Compound, Symmetry, System, Method, Surface energy [J/m²]
La2Th2UO10, R-3m, (01-15) surface, DFT (r2SCAN), 0.83
thallium cadmium oxide Tl2CdO2, R-3m, (0001)-oriented surface, DFT (r2SCAN), 0.03
calcium gold antimonide Ca4AuSb2, I-42d, (001)-oriented surface, DFT (r2SCAN), 0.59
lead samarium zirconium oxide PbSm2ZrO7, P-4m2, (112)-oriented surface, DFT (r2SCAN), 1.17
Mg3BeGa5, P-62m, (21-31) surface, DFT (r2SCAN), 0.81
HfZr2C3, C2/m, (131) surface, DFT (r2SCAN), 1.77
CoNiBe2 intermetallic, Fm-3m, "(210)-oriented surface, no spin", DFT (r2SCAN), 3.20
mercury cadmium telluride HgCd3Te4, Amm2, (001)-oriented surface, r2SCAN+rVV10, 0.30
Y3IrPd3 intermetallic, R-3, (11-20)-oriented surface, DFT (r2SCAN), 1.29
tantalum niobium vanadium phosphide Ta6NbVP8, Pmm2, (013)-oriented surface, DFT (PBEsol), 2.61
copper beryllium gallium selenide CuBe2GaSe4, I-4, (103)-oriented surface, DFT (r2SCAN), 0.59
cesium platinum germanide CsPt2Ge2, Imma, (001)-oriented surface, DFT (r2SCAN), 0.34